[r2SCAN+rVV10] orthorhombic KOCN (space group Ima2) (remark: without LO-TO splitting): highest Γ-point phonon frequency = 2212 1/cm